Calculated properties

compound  space group  method  net magnetic moment [μB/atom]
cubic ZrMnRh₂  Fm3̄m, No. 225  r²SCAN  1.21